First-principles data

rock salt HfC (space group No. 225), biaxial ε$_∥$ = +1%, (111) plane; r2SCAN; density of states within about 0.2 eV of the Fermi energy 0.122 states/eV per atom; strain energy E$_s$ 4.287 meV atom⁻¹; mean in-plane normal stress in the tension-positive convention 5.442 GPa
In2Ga3P3Bi2 (space group R3m), on the lattice of In2Ga3As3Bi2; r2SCAN; ⟨d$_{NN}$⟩ 2.557 angstrom; mean distance d$_{avg}$ of the 4 nearest atoms from the P site 2.561 angstrom
MgGa$_2$GeN$_4$ (space group No. 25); PBEsol (remark: doubtful); low-frequency dielectric constant 10.4
Hf$_2$SiGeO$_8$ (space group No. 21); r2SCAN; lowest zone-center optical phonon frequency (negative if imaginary) 98.87 cm^-1; average high-frequency dielectric constant 3.779; n$_∞$ (orientational average) 1.944
Zn$_2$PbGeP$_4$ (space group No. 82); PBEsol; directionally averaged hole effective mass (harmonic mean) 0.102 mₑ; arithmetic mean of the Voigt and Reuss shear moduli 41.13 GPa; VRH Young's modulus 103.8 GPa; highest zone-center phonon frequency of the computed cell 358.9 cm^-1; mixing energy relative to ZnGeP$_2$ and ZnPbP$_2$ in the I$\bar{4}$2d structure 11.12 meV atom⁻¹; VRH Poisson's ratio 0.262
GaAlN2 (space group P-4m2), at 2.5 GPa; PBEsol; cell volume per atom 10.8 A^3/atom
W$_2$IrRu (space group No. 65); r2SCAN; bulk modulus B 343 GPa
YPdP (space group No. 194), biaxial ε$_∥$ = +1%, (0001) plane; r2SCAN; lowest zone-center optical phonon frequency (negative if imaginary) 58.72 cm^-1